DFT results

compound & symmetry & functional & result \\
\hline
Cu$_4$ZnHgSn$_2$Se$_4$Te$_4$ & Amm2, No. 38 & r2SCAN meta-GGA & average distance d$_{avg}$ from Zn to the 4 nearest atoms 2.597 angstrom \\
Mg7ZnSeTe7 & Pmm2 & HSE06 hybrid DFT & average distance d$_{avg}$ from Zn to the 4 nearest atoms 2.702 angstrom \\
MgZn$_3$Hf$_4$N$_8$ & C2, No. 5 & HSE06 hybrid DFT & average distance d$_{avg}$ from Zn to the 4 nearest atoms 2.091 angstrom; average distance d$_{avg}$ from Mg to the 4 nearest atoms 2.099 angstrom \\
ZnN$_6$ & C2, No. 5 & r2SCAN meta-GGA & average distance d$_{avg}$ from Zn to the 4 nearest atoms 1.996 angstrom \\
ZnHg$_4$Se$_2$Te$_3$ & Cm, No. 8 & r2SCAN meta-GGA & average distance d$_{avg}$ from Zn to the 4 nearest atoms 2.562 angstrom; average distance d$_{avg}$ from Hg to the 4 nearest atoms 2.787 angstrom \\
CdMg$_4$ZnTe$_6$ & Cm, No. 8 & r2SCAN meta-GGA & average distance d$_{avg}$ from Zn to the 4 nearest atoms 2.691 angstrom; average distance d$_{avg}$ from Mg to the 4 nearest atoms 2.793 angstrom \\
Mg$_3$ZnSi$_4$N$_8$ & C2, No. 5 & HSE06 hybrid DFT & average distance d$_{avg}$ from Zn to the 4 nearest atoms 2.075 angstrom; average distance d$_{avg}$ from Mg to the 4 nearest atoms 2.080 angstrom \\
Na2Li2MgZnTe4 & Cm & HSE06 hybrid DFT & average distance d$_{avg}$ from Zn to the 4 nearest atoms 2.733 angstrom; average distance d$_{avg}$ from Mg to the 4 nearest atoms 2.814 angstrom \\
Ba$_2$ZnO$_3$ & C2/c, No. 15 & HSE06 hybrid DFT & average distance d$_{avg}$ from Zn to the 4 nearest atoms 1.991 angstrom \\
Rb$_2$MgZnAu$_2$Te$_4$ & C222, No. 21 & HSE06 hybrid DFT & average distance d$_{avg}$ from Zn to the 4 nearest atoms 2.713 angstrom \\
Zn$_2$Cd$_2$STe$_3$ & Cmm2, No. 35 & HSE06 hybrid DFT & average distance d$_{avg}$ from Zn to the 4 nearest atoms 2.606 angstrom \\
CdMgZn$_4$Te$_6$ & Cm, No. 8 & r2SCAN meta-GGA & average distance d$_{avg}$ from Zn to the 4 nearest atoms 2.670 angstrom; average distance d$_{avg}$ from Mg to the 4 nearest atoms 2.757 angstrom \\